Relaxed structures from a DFT study of C on Si's site at the C core of the basal 30° Shockley partial in SiC (P63mc)

They can include metastable forms and reference structures, such as a clean host or a free molecule. Learned potentials proposed many of the starting structures, and made any amorphous part.

The defect in the dipole's cell (C449Si447), relaxed in r2SCAN:
896
Lattice="19.1785 -20.1684 -0.681 18.2296 20.1684 0.7312 0 0 12.3107" pbc="T T T"
Si 11.828 0.265 0.048
Si 20.815 -2.2 0.134
C 15.382 -0.331 0.085
C 17.275 -17.957 0.19
Si 20.842 -17.336 0.191
C 20.892 -15.447 0.247
C 20.895 -5.355 0.242
Si 19.103 -4.729 0.23
C 19.049 -2.834 0.159
C 24.431 -2.801 0.185
Si 15.484 -2.219 0.194
Si 26.209 -2.138 0.197
C 15.555 -15.435 0.284
Si 19.118 -14.811 0.257
C 19.144 -12.916 0.289
C 24.502 -12.938 0.311
Si 15.586 -12.288 0.324
Si 20.929 -12.296 0.289
C 15.592 -10.404 0.325
C 20.933 -10.403 0.301
Si 17.369 -9.773 0.302
Si 22.714 -9.766 0.322
C 17.36 -7.879 0.285
C 22.706 -7.864 0.317
Si 15.58 -7.26 0.299
Si 20.918 -7.246 0.283
C 15.558 -5.375 0.273
Si 13.777 -4.754 0.313
Si 24.473 -4.698 0.278
C 13.734 -2.861 0.277
Si 10.23 -2.312 0.34
C 13.807 -12.903 0.364
C 10.257 -10.389 0.428
C 26.288 -10.409 0.383
Si 12.036 -9.773 0.377
Si 28.07 -9.772 0.45
C 12.03 -7.89 0.358
Si 10.25 -7.281 0.419
Si 26.285 -7.214 0.391
C 10.243 -5.407 0.423
C 26.281 -5.301 0.358
C 28.067 -7.859 0.476
Si 8.472 -4.775 0.494
Si 29.897 -4.7 0.543
C 8.47 -2.891 0.532
C 31.675 -5.351 0.596
C 29.943 -2.802 0.603
Si 5.024 -2.189 0.618
C 5.188 -0.26 0.571
Si 8.61 0.264 0.585
C 3.238 -2.827 0.661
Si 31.758 -2.192 0.689
Si 3.376 0.32 0.737
C 31.885 -0.297 0.836
Si 35.429 0.321 0.837
Si 30.146 0.344 0.91
C 3.431 2.2 0.869
Si 7.041 2.738 0.919
C 8.845 2.114 0.993
C 30.205 2.242 1.025
Si 33.744 2.845 0.96
C 7.08 4.653 0.979
Si 5.304 5.322 0.958
Si 7.11 7.853 1.037
Si 28.482 2.971 1.142
Si 10.696 5.294 1.12
Si 32.02 5.374 1.069
C 10.689 7.209 1.123
C 28.492 4.827 1.163
Si 26.711 5.421 1.241
C 26.709 7.298 1.232
Si 12.472 7.851 1.205
Si 28.488 7.905 1.173
C 12.465 9.752 1.215
Si 24.927 10.401 1.229
C 24.929 12.283 1.225
Si 12.473 12.922 1.248
C 24.998 2.252 1.316
C 12.495 4.682 1.258
C 23.182 4.753 1.323
Si 16.076 5.349 1.328
Si 21.404 5.373 1.343
C 16.052 7.246 1.283
C 21.384 7.265 1.31
Si 17.828 7.877 1.304
Si 23.154 7.898 1.285
C 17.819 9.767 1.293
C 23.15 9.778 1.267
Si 14.249 10.389 1.261
Si 19.598 10.402 1.293
C 14.255 12.291 1.282
C 19.606 12.296 1.299
Si 17.83 12.917 1.308
Si 23.159 12.911 1.272
C 17.857 14.807 1.339
C 23.176 14.793 1.302
Si 16.085 15.439 1.338
Si 21.419 15.442 1.336
Si 25.073 0.352 1.437
C 14.335 2.189 1.423
C 19.703 2.215 1.428
Si 12.518 2.784 1.354
Si 17.915 2.836 1.427
Si 23.223 2.865 1.372
C 17.864 4.726 1.359
C 16.139 17.335 1.399
Si 17.93 17.966 1.416
C 23.341 -0.298 1.526
Si 19.802 0.32 1.534
C 18.012 19.86 1.493
C 18.053 -0.322 1.574
Si 14.439 0.298 1.598
C 19.94 -17.961 1.716
Si 18.174 -17.331 1.736
C 16.388 -2.846 1.733
C 21.728 -2.823 1.695
Si 18.145 -2.21 1.686
Si 23.5 -2.183 1.689
C 12.644 -0.352 1.69
C 18.22 -15.441 1.791
Si 16.45 -14.807 1.822
Si 21.795 -14.818 1.795
C 21.82 -12.919 1.827
Si 18.254 -12.291 1.833
Si 23.608 -12.299 1.848
C 18.26 -10.403 1.839
Si 20.039 -9.77 1.837
C 14.692 -7.88 1.847
C 20.03 -7.874 1.824
Si 18.246 -7.253 1.816
C 18.223 -5.365 1.781
C 23.581 -5.336 1.819
Si 16.438 -4.739 1.793
Si 21.781 -4.719 1.775
C 27.208 -2.722 1.816
Si 12.818 -2.234 1.807
C 16.473 -12.914 1.854
Si 12.925 -12.275 1.914
C 12.927 -10.397 1.907
C 23.61 -10.401 1.867
Si 14.702 -9.771 1.867
Si 25.394 -9.764 1.912
C 25.388 -7.851 1.919
Si 12.911 -7.265 1.884
Si 23.597 -7.233 1.86
C 12.889 -5.378 1.869
Si 11.108 -4.755 1.945
Si 27.192 -4.656 1.903
Si 9.364 -9.772 1.976
C 9.36 -7.895 1.963
Si 7.588 -7.27 2.023
Si 28.966 -7.226 2.033
C 7.595 -5.392 2.046
C 11.056 -2.829 1.951
C 28.977 -5.319 2.051
Si 5.836 -4.737 2.102
Si 7.662 -2.25 2.12
Si 29.054 -2.16 2.144
Si 32.584 -4.722 2.159
C 5.871 -2.835 2.154
C 32.637 -2.825 2.227
Si 2.363 -2.205 2.21
C 7.831 -0.363 2.201
Si 6.042 0.295 2.23
Si 34.438 -2.201 2.266
C 2.463 -0.312 2.269
Si 0.694 0.318 2.304
Si 27.637 0.549 2.348
C 34.529 -0.306 2.365
Si 32.769 0.329 2.401
C 6.127 2.173 2.442
Si 4.347 2.817 2.425
C 29.277 -0.294 2.454
C 32.849 2.219 2.495
C 4.396 4.709 2.485
Si 9.778 2.725 2.619
Si 31.096 2.861 2.565
C 9.79 4.642 2.623
C 31.127 4.75 2.614
Si 7.996 5.292 2.551
C 8.005 7.21 2.579
C 27.621 2.368 2.705
Si 29.372 5.418 2.694
C 29.377 7.296 2.704
Si 9.79 7.844 2.65
C 9.786 9.751 2.678
Si 11.569 10.39 2.745
Si 25.852 2.917 2.825
C 25.828 4.791 2.798
Si 13.393 5.328 2.799
Si 24.055 5.397 2.845
C 13.375 7.23 2.76
C 24.043 7.283 2.821
Si 15.154 7.866 2.81
Si 20.494 7.886 2.846
Si 25.818 7.905 2.778
C 15.145 9.759 2.807
C 20.487 9.772 2.83
C 25.815 9.779 2.76
Si 16.927 10.395 2.829
Si 22.263 10.405 2.811
C 11.57 12.299 2.772
C 16.934 12.293 2.842
C 22.269 12.293 2.813
Si 15.155 12.916 2.83
Si 20.498 12.92 2.839
C 11.604 2.135 2.898
C 22.355 2.229 2.931
C 15.189 4.713 2.867
C 20.526 4.736 2.894
Si 18.744 5.361 2.89
C 18.721 7.256 2.85
C 15.182 14.808 2.862
C 20.522 14.808 2.868
Si 18.755 15.44 2.887
C 18.806 17.334 2.943
C 26.055 -0.248 2.99
Si 22.443 0.334 3.046
C 17.034 2.206 2.976
Si 15.235 2.823 2.95
Si 20.575 2.847 2.953
C 15.395 -0.334 3.13
C 20.696 -0.312 3.093
Si 17.143 0.31 3.088
C 19.046 -2.834 3.24
Si 20.812 -2.2 3.214
C 17.277 -17.958 3.266
Si 20.841 -17.334 3.268
C 20.89 -15.443 3.324
Si 19.116 -14.81 3.335
C 15.56 -5.375 3.347
C 20.894 -5.355 3.321
Si 19.102 -4.729 3.309
C 13.736 -2.866 3.333
C 24.448 -2.788 3.262
Si 15.485 -2.222 3.259
Si 26.237 -2.119 3.28
Si 11.785 0.255 3.297
C 15.556 -15.435 3.361
C 13.808 -12.904 3.441
C 19.142 -12.915 3.367
C 24.499 -12.927 3.39
Si 15.586 -12.289 3.4
Si 20.926 -12.291 3.367
C 15.593 -10.404 3.399
C 20.932 -10.4 3.379
Si 17.369 -9.773 3.378
Si 22.714 -9.766 3.4
C 12.032 -7.891 3.435
C 17.361 -7.88 3.361
C 22.705 -7.865 3.395
Si 15.581 -7.261 3.377
Si 20.917 -7.246 3.362
C 26.283 -5.301 3.434
Si 13.779 -4.757 3.385
Si 24.479 -4.691 3.355
C 10.256 -10.388 3.506
C 26.289 -10.408 3.46
Si 12.036 -9.773 3.452
Si 28.071 -9.771 3.527
Si 10.251 -7.284 3.487
Si 26.285 -7.214 3.468
C 10.245 -5.413 3.494
C 28.067 -7.858 3.553
Si 8.474 -4.786 3.586
Si 29.896 -4.701 3.626
C 8.47 -2.913 3.648
Si 10.225 -2.314 3.601
C 31.675 -5.351 3.675
C 3.224 -2.841 3.737
C 29.939 -2.804 3.694
Si 5.001 -2.216 3.715
Si 31.753 -2.187 3.774
C 5.091 -0.323 3.763
Si 3.341 0.314 3.825
Si 8.593 0.265 3.843
C 31.867 -0.294 3.933
Si 35.438 0.321 3.911
C 3.432 2.203 3.944
Si 30.107 0.351 4.005
Si 7.036 2.8 4.019
Si 33.745 2.845 4.037
Si 5.3 5.34 4.039
C 8.812 2.139 4.086
C 30.208 2.24 4.109
C 7.081 4.691 4.072
Si 32.021 5.374 4.146
Si 7.111 7.854 4.115
C 10.215 -0.505 4.164
Si 28.477 2.927 4.229
C 28.488 4.802 4.245
Si 10.698 5.296 4.195
C 10.689 7.21 4.199
C 12.501 4.688 4.329
Si 26.713 5.415 4.319
C 26.71 7.295 4.31
Si 12.472 7.851 4.282
Si 28.488 7.908 4.251
C 12.465 9.752 4.293
C 23.15 9.779 4.344
Si 14.249 10.39 4.339
Si 24.927 10.403 4.305
C 24.93 12.286 4.301
Si 12.473 12.922 4.325
Si 23.161 12.915 4.346
C 24.998 2.261 4.39
Si 12.534 2.796 4.426
Si 23.223 2.866 4.447
C 17.863 4.725 4.437
C 23.182 4.754 4.4
Si 16.074 5.348 4.406
Si 21.404 5.374 4.42
C 16.051 7.245 4.362
C 21.384 7.266 4.387
Si 17.828 7.877 4.382
Si 23.154 7.898 4.362
C 17.819 9.766 4.37
Si 19.598 10.401 4.37
C 14.255 12.291 4.359
C 19.606 12.296 4.377
Si 17.83 12.917 4.386
C 17.858 14.807 4.417
C 23.177 14.8 4.373
Si 16.086 15.439 4.416
Si 21.413 15.436 4.413
Si 25.112 0.369 4.498
C 14.354 2.191 4.495
C 19.701 2.215 4.507
Si 17.912 2.835 4.506
C 16.142 17.335 4.476
Si 17.934 17.965 4.493
C 23.361 -0.289 4.587
Si 19.793 0.319 4.615
C 18.025 19.86 4.567
C 18.035 -0.32 4.656
Si 14.532 0.298 4.663
C 19.94 -17.96 4.795
Si 18.173 -17.33 4.815
C 16.377 -2.842 4.812
C 21.732 -2.821 4.77
Si 18.138 -2.209 4.765
Si 23.504 -2.175 4.762
C 12.843 -0.366 4.752
C 18.219 -15.44 4.869
Si 16.449 -14.806 4.901
Si 21.79 -14.812 4.873
C 16.472 -12.912 4.932
C 21.818 -12.915 4.905
Si 18.253 -12.29 4.911
Si 23.606 -12.296 4.927
C 18.259 -10.402 4.917
C 23.61 -10.399 4.946
Si 14.707 -9.777 4.945
Si 20.038 -9.769 4.915
C 14.704 -7.893 4.925
C 20.028 -7.873 4.902
Si 18.245 -7.253 4.894
Si 23.598 -7.233 4.936
C 12.925 -5.417 4.946
C 18.219 -5.364 4.859
C 23.582 -5.337 4.893
Si 16.433 -4.737 4.872
Si 21.783 -4.718 4.852
C 27.199 -2.732 4.897
Si 12.869 -2.26 4.883
Si 12.925 -12.274 4.991
C 12.928 -10.396 4.984
Si 25.395 -9.764 4.99
C 9.364 -7.888 5.042
C 25.389 -7.851 4.997
Si 12.929 -7.285 4.962
Si 11.151 -4.836 5.02
Si 27.189 -4.659 4.982
C 11.163 -3.007 5.023
Si 9.365 -9.769 5.054
Si 7.588 -7.274 5.103
Si 28.966 -7.227 5.111
C 7.589 -5.4 5.128
C 28.974 -5.323 5.129
Si 5.828 -4.748 5.185
Si 32.587 -4.723 5.236
C 5.842 -2.861 5.245
Si 7.6 -2.247 5.202
Si 29.025 -2.149 5.223
C 32.644 -2.828 5.303
Si 2.362 -2.206 5.293
Si 34.443 -2.201 5.342
C 7.615 -0.355 5.298
C 2.453 -0.311 5.368
C 34.542 -0.306 5.439
Si 0.689 0.318 5.391
Si 5.932 0.306 5.369
C 29.165 -0.263 5.515
Si 32.784 0.33 5.47
C 6.101 2.188 5.521
Si 4.335 2.832 5.506
C 32.854 2.22 5.572
Si 31.101 2.863 5.639
C 4.389 4.72 5.562
Si 8.002 5.308 5.634
Si 9.798 2.741 5.686
C 9.796 4.652 5.701
C 31.129 4.751 5.691
C 8.008 7.219 5.661
Si 9.792 7.847 5.729
C 27.592 2.372 5.778
Si 29.374 5.421 5.763
C 13.373 7.228 5.839
C 29.378 7.297 5.778
C 9.787 9.753 5.756
C 25.816 9.782 5.837
Si 11.57 10.391 5.823
C 11.57 12.299 5.849
C 10.241 -0.513 5.901
Si 25.838 2.928 5.9
C 15.187 4.713 5.949
C 25.822 4.798 5.878
Si 13.391 5.325 5.881
Si 24.051 5.401 5.923
C 18.721 7.256 5.928
C 24.042 7.285 5.899
Si 15.153 7.865 5.889
Si 20.494 7.886 5.924
Si 25.818 7.906 5.854
C 15.144 9.759 5.884
C 20.487 9.773 5.908
Si 16.926 10.395 5.907
Si 22.264 10.406 5.888
C 16.934 12.292 5.92
C 22.271 12.297 5.89
Si 15.155 12.916 5.908
Si 20.498 12.919 5.917
C 15.183 14.808 5.94
C 20.522 14.805 5.949
C 25.948 -0.286 6.046
C 11.635 2.155 5.956
C 22.358 2.229 6.008
Si 15.232 2.823 6.032
Si 20.577 2.847 6.03
C 20.527 4.736 5.971
Si 18.745 5.361 5.968
Si 18.755 15.439 5.966
C 18.806 17.333 6.023
Si 22.455 0.335 6.114
Si 27.592 0.553 6.141
C 17.032 2.206 6.058
C 15.388 -0.329 6.245
C 20.704 -0.312 6.166
Si 11.864 0.266 6.203
Si 17.14 0.311 6.188
C 17.276 -17.958 6.346
Si 20.839 -17.332 6.348
C 19.048 -2.834 6.315
C 24.431 -2.801 6.34
Si 20.814 -2.2 6.289
C 15.556 -15.435 6.44
C 20.889 -15.442 6.402
Si 19.115 -14.809 6.414
C 19.142 -12.914 6.445
Si 20.926 -12.291 6.446
C 17.361 -7.879 6.44
Si 20.918 -7.246 6.439
C 15.559 -5.375 6.428
C 20.895 -5.354 6.398
Si 19.103 -4.729 6.385
Si 24.473 -4.698 6.433
C 13.736 -2.861 6.435
Si 15.486 -2.218 6.351
Si 26.209 -2.138 6.352
C 13.807 -12.904 6.52
C 24.501 -12.93 6.468
Si 15.586 -12.288 6.48
C 15.592 -10.404 6.481
C 20.932 -10.399 6.457
C 26.289 -10.408 6.54
Si 12.036 -9.773 6.532
Si 17.369 -9.772 6.457
Si 22.714 -9.765 6.478
C 12.031 -7.891 6.513
C 22.706 -7.863 6.472
Si 15.581 -7.26 6.455
Si 26.285 -7.214 6.547
C 26.281 -5.301 6.514
Si 13.778 -4.754 6.469
Si 10.246 -2.315 6.496
C 10.257 -10.389 6.584
Si 28.071 -9.771 6.606
C 28.067 -7.858 6.632
Si 10.251 -7.283 6.575
C 10.246 -5.41 6.58
Si 8.477 -4.78 6.654
Si 29.897 -4.7 6.698
C 8.483 -2.901 6.695
Si 8.666 0.251 6.75
C 31.676 -5.351 6.752
C 3.224 -2.841 6.823
C 29.943 -2.802 6.759
Si 4.999 -2.215 6.814
Si 31.759 -2.192 6.844
C 5.081 -0.323 6.931
Si 3.336 0.317 6.937
C 31.887 -0.297 6.99
Si 35.436 0.321 6.994
C 3.428 2.205 7.025
Si 30.147 0.343 7.064
C 8.846 2.117 7.143
Si 7.049 2.786 7.089
Si 33.745 2.844 7.115
C 7.088 4.682 7.148
Si 5.303 5.336 7.117
C 30.205 2.242 7.18
Si 32.02 5.374 7.224
Si 7.111 7.854 7.196
Si 28.482 2.971 7.297
C 28.492 4.827 7.318
Si 10.694 5.296 7.277
C 10.688 7.21 7.279
Si 28.488 7.905 7.328
C 12.494 4.683 7.414
Si 26.711 5.421 7.396
C 16.052 7.246 7.439
C 26.709 7.298 7.387
Si 12.471 7.852 7.361
Si 23.154 7.898 7.44
C 12.465 9.753 7.371
C 17.819 9.767 7.448
C 23.15 9.779 7.422
Si 14.249 10.39 7.417
Si 19.598 10.401 7.448
Si 24.927 10.402 7.384
C 14.255 12.291 7.437
C 24.929 12.285 7.38
Si 12.474 12.922 7.403
Si 23.16 12.915 7.427
C 24.998 2.252 7.471
Si 12.519 2.785 7.51
Si 23.223 2.865 7.527
C 17.864 4.726 7.514
C 23.182 4.753 7.478
Si 16.076 5.349 7.484
Si 21.404 5.373 7.498
C 21.384 7.266 7.465
Si 17.828 7.877 7.46
C 19.606 12.296 7.456
Si 17.83 12.917 7.464
C 17.857 14.807 7.496
C 23.176 14.8 7.46
Si 16.086 15.44 7.495
Si 21.413 15.436 7.494
Si 25.073 0.352 7.592
C 14.335 2.19 7.579
C 19.703 2.216 7.584
Si 17.915 2.837 7.583
C 16.141 17.335 7.556
Si 17.933 17.965 7.574
C 18.053 -0.322 7.732
C 23.341 -0.298 7.682
Si 19.802 0.32 7.691
C 18.023 19.86 7.655
Si 18.146 -2.21 7.843
Si 23.5 -2.183 7.844
Si 14.442 0.299 7.759
C 19.938 -17.96 7.874
Si 18.173 -17.33 7.893
C 18.219 -15.441 7.948
C 18.223 -5.365 7.936
Si 16.438 -4.739 7.949
Si 21.781 -4.719 7.931
C 16.388 -2.845 7.89
C 21.728 -2.823 7.851
C 12.65 -0.35 7.854
Si 16.45 -14.806 7.979
Si 21.794 -14.817 7.95
C 16.473 -12.913 8.01
C 21.82 -12.919 7.982
Si 18.253 -12.291 7.989
Si 23.607 -12.299 8.005
C 18.26 -10.402 7.995
C 23.61 -10.401 8.024
Si 14.702 -9.771 8.022
Si 20.039 -9.77 7.994
C 14.693 -7.88 8.003
C 20.03 -7.874 7.98
Si 12.911 -7.264 8.04
Si 18.246 -7.253 7.972
Si 23.597 -7.233 8.016
C 12.89 -5.377 8.025
C 23.581 -5.336 7.975
C 27.208 -2.722 7.971
Si 12.82 -2.232 7.967
Si 12.925 -12.275 8.069
C 12.927 -10.397 8.062
Si 9.364 -9.772 8.131
Si 25.394 -9.764 8.069
C 9.361 -7.895 8.119
C 25.388 -7.851 8.075
Si 11.109 -4.754 8.103
Si 27.192 -4.656 8.059
C 11.058 -2.827 8.113
Si 7.588 -7.27 8.18
Si 28.966 -7.226 8.189
C 7.595 -5.392 8.204
C 28.977 -5.319 8.206
Si 5.837 -4.737 8.268
Si 32.584 -4.722 8.315
C 5.873 -2.837 8.333
Si 7.662 -2.249 8.276
Si 29.054 -2.16 8.299
C 32.637 -2.825 8.383
Si 2.363 -2.203 8.376
Si 34.438 -2.2 8.421
C 7.828 -0.36 8.351
C 2.461 -0.31 8.469
C 34.529 -0.305 8.519
Si 0.692 0.319 8.481
Si 6.04 0.297 8.479
Si 27.637 0.549 8.502
C 29.278 -0.294 8.609
Si 32.769 0.329 8.556
C 6.125 2.177 8.592
C 32.849 2.219 8.65
Si 4.345 2.819 8.581
C 4.394 4.71 8.639
Si 31.096 2.861 8.721
Si 7.994 5.291 8.72
C 8.004 7.208 8.743
Si 9.775 2.726 8.774
C 9.788 4.643 8.781
C 31.127 4.75 8.769
Si 29.372 5.418 8.849
Si 9.79 7.843 8.809
C 9.786 9.751 8.834
C 27.621 2.368 8.86
C 13.374 7.23 8.915
C 29.377 7.296 8.859
Si 25.818 7.905 8.933
C 25.815 9.779 8.915
Si 11.569 10.39 8.9
C 11.57 12.299 8.927
Si 25.852 2.917 8.98
C 15.188 4.713 9.024
C 20.526 4.736 9.049
C 25.828 4.791 8.953
Si 13.393 5.328 8.955
Si 18.745 5.361 9.046
Si 24.055 5.397 9
C 18.721 7.256 9.006
C 24.043 7.283 8.977
Si 15.154 7.866 8.966
Si 20.494 7.886 9.002
C 15.145 9.759 8.962
C 20.487 9.772 8.986
Si 16.926 10.395 8.984
Si 22.263 10.405 8.965
C 16.934 12.293 8.998
C 22.269 12.293 8.967
Si 15.155 12.916 8.986
Si 20.498 12.92 8.996
C 15.182 14.809 9.017
C 20.522 14.808 9.029
Si 18.755 15.44 9.045
C 26.055 -0.248 9.145
C 11.598 2.136 9.052
C 17.033 2.206 9.132
C 22.355 2.229 9.086
Si 15.234 2.823 9.107
Si 20.575 2.847 9.108
C 18.807 17.334 9.104
C 20.696 -0.312 9.249
Si 17.141 0.31 9.246
Si 22.444 0.334 9.202
C 15.391 -0.334 9.291
C 17.275 -17.957 9.423
Si 20.84 -17.335 9.424
C 19.047 -2.834 9.396
C 24.448 -2.788 9.417
Si 15.485 -2.222 9.416
Si 20.812 -2.2 9.369
Si 26.237 -2.119 9.435
C 15.556 -15.435 9.517
C 20.892 -15.446 9.479
Si 19.117 -14.811 9.492
C 19.143 -12.915 9.523
C 24.5 -12.935 9.546
Si 20.929 -12.296 9.524
C 20.933 -10.403 9.536
Si 17.369 -9.773 9.534
C 17.36 -7.879 9.516
Si 15.581 -7.26 9.532
Si 20.917 -7.246 9.518
C 15.559 -5.375 9.503
C 20.894 -5.355 9.477
Si 13.778 -4.756 9.542
Si 19.102 -4.729 9.464
Si 24.479 -4.691 9.51
C 13.735 -2.865 9.492
Si 11.761 0.256 9.453
C 13.807 -12.903 9.597
Si 15.586 -12.288 9.556
C 15.592 -10.403 9.555
C 26.288 -10.409 9.617
Si 12.036 -9.772 9.608
Si 22.714 -9.767 9.556
C 12.03 -7.89 9.59
C 22.705 -7.865 9.55
Si 10.25 -7.282 9.643
Si 26.285 -7.214 9.623
C 26.283 -5.301 9.589
C 10.256 -10.388 9.661
Si 28.07 -9.772 9.683
C 28.067 -7.858 9.709
C 10.242 -5.409 9.651
Si 8.469 -4.78 9.746
C 31.674 -5.351 9.83
Si 29.895 -4.701 9.781
C 8.458 -2.903 9.813
C 29.939 -2.804 9.849
Si 10.211 -2.312 9.76
C 3.238 -2.826 9.899
Si 5.022 -2.187 9.911
Si 31.752 -2.188 9.929
Si 3.376 0.322 10.025
Si 8.539 0.277 10.011
C 5.185 -0.258 10.118
C 31.865 -0.293 10.087
Si 35.431 0.322 10.069
C 3.428 2.203 10.098
Si 30.106 0.351 10.16
C 8.809 2.141 10.239
Si 7.021 2.753 10.183
Si 33.744 2.845 10.192
C 7.071 4.66 10.241
Si 5.3 5.328 10.197
C 10.162 -0.505 10.331
C 30.208 2.24 10.264
Si 32.021 5.374 10.301
Si 7.109 7.853 10.274
Si 28.476 2.927 10.384
C 28.487 4.803 10.4
Si 10.697 5.294 10.352
C 10.69 7.209 10.355
Si 12.472 7.851 10.438
Si 28.487 7.907 10.406
C 12.465 9.752 10.449
C 24.998 2.261 10.545
C 12.499 4.687 10.485
Si 26.713 5.415 10.474
C 16.052 7.245 10.517
C 21.384 7.266 10.543
C 26.71 7.295 10.465
Si 17.828 7.877 10.538
Si 23.154 7.898 10.517
C 17.819 9.766 10.526
C 23.15 9.778 10.499
Si 14.249 10.39 10.494
Si 19.598 10.401 10.526
Si 24.927 10.402 10.461
C 14.254 12.291 10.515
C 19.606 12.296 10.534
C 24.929 12.284 10.456
Si 12.473 12.922 10.481
Si 17.83 12.917 10.542
Si 23.159 12.911 10.501
C 23.176 14.794 10.531
Si 12.529 2.795 10.582
Si 23.224 2.866 10.602
C 17.863 4.725 10.592
C 23.182 4.754 10.555
Si 16.074 5.348 10.561
Si 21.404 5.374 10.575
C 17.857 14.807 10.573
Si 16.085 15.439 10.572
Si 21.419 15.443 10.57
C 16.139 17.335 10.633
C 23.362 -0.289 10.742
Si 25.113 0.369 10.653
C 14.348 2.19 10.651
C 19.701 2.215 10.663
Si 17.912 2.835 10.661
Si 17.93 17.966 10.651
C 18.013 19.86 10.729
C 18.035 -0.321 10.811
Si 14.515 0.296 10.82
Si 19.792 0.319 10.77
C 21.732 -2.821 10.926
Si 18.139 -2.209 10.921
Si 23.505 -2.175 10.917
C 12.815 -0.366 10.91
C 19.938 -17.959 10.95
Si 18.172 -17.33 10.97
C 18.219 -15.441 11.025
Si 21.801 -14.831 11.029
Si 18.245 -7.253 11.05
C 18.22 -5.364 11.014
C 23.582 -5.337 11.049
Si 16.433 -4.737 11.027
Si 21.783 -4.718 11.007
C 16.378 -2.842 10.968
Si 12.861 -2.26 11.039
Si 16.449 -14.806 11.056
C 16.472 -12.912 11.087
C 21.824 -12.928 11.06
Si 12.925 -12.274 11.146
Si 18.253 -12.291 11.067
Si 23.609 -12.301 11.083
C 12.928 -10.395 11.14
C 18.259 -10.403 11.072
C 23.611 -10.402 11.102
Si 14.706 -9.776 11.1
Si 20.039 -9.771 11.071
Si 25.394 -9.764 11.146
C 14.703 -7.892 11.08
C 20.028 -7.874 11.058
Si 12.927 -7.284 11.117
Si 23.598 -7.233 11.092
C 12.922 -5.415 11.102
Si 27.189 -4.66 11.137
C 27.199 -2.732 11.052
Si 9.366 -9.769 11.209
C 9.364 -7.889 11.197
C 25.388 -7.851 11.152
Si 11.148 -4.831 11.177
C 11.154 -3 11.181
Si 7.588 -7.277 11.258
Si 28.965 -7.228 11.267
C 7.589 -5.406 11.283
C 28.974 -5.323 11.285
Si 5.83 -4.761 11.34
Si 32.586 -4.724 11.392
C 5.847 -2.887 11.401
Si 2.361 -2.2 11.449
Si 7.569 -2.216 11.362
Si 29.025 -2.149 11.378
C 32.642 -2.828 11.458
Si 34.439 -2.201 11.498
C 2.443 -0.307 11.524
C 7.435 -0.268 11.467
Si 0.684 0.32 11.548
C 5.965 0.292 11.53
C 34.535 -0.306 11.595
Si 32.78 0.33 11.625
C 6.084 1.982 11.65
C 29.165 -0.263 11.671
C 32.853 2.22 11.727
Si 4.351 2.777 11.655
C 4.407 4.683 11.717
Si 9.791 2.739 11.843
Si 31.1 2.863 11.795
C 31.129 4.752 11.846
Si 7.997 5.295 11.788
C 8.006 7.211 11.816
C 27.592 2.372 11.934
C 9.794 4.65 11.856
Si 29.373 5.421 11.919
C 29.378 7.297 11.933
Si 9.791 7.843 11.885
C 9.786 9.751 11.912
C 10.183 -0.508 12.048
C 25.822 4.798 12.033
Si 13.391 5.325 12.035
C 13.373 7.228 11.994
Si 15.153 7.865 12.044
Si 25.818 7.905 12.01
C 15.144 9.759 12.04
C 25.816 9.781 11.992
Si 11.569 10.39 11.978
Si 22.263 10.405 12.043
C 11.57 12.298 12.005
C 22.27 12.295 12.045
C 11.626 2.154 12.112
Si 25.838 2.928 12.055
C 15.187 4.712 12.103
C 20.528 4.736 12.126
Si 18.745 5.361 12.123
Si 24.051 5.401 12.078
C 18.721 7.256 12.083
C 24.042 7.285 12.054
Si 20.494 7.886 12.079
C 20.487 9.772 12.063
Si 16.926 10.395 12.062
C 16.934 12.292 12.075
Si 15.155 12.915 12.063
Si 20.499 12.921 12.073
C 15.182 14.807 12.095
C 20.524 14.811 12.104
Si 18.755 15.44 12.121
C 25.948 -0.285 12.202
C 17.03 2.206 12.213
C 22.359 2.229 12.163
Si 15.23 2.821 12.186
Si 20.577 2.847 12.185
C 18.806 17.335 12.179
C 20.704 -0.312 12.321
Si 17.136 0.311 12.341
Si 22.455 0.335 12.269
Si 27.592 0.553 12.296
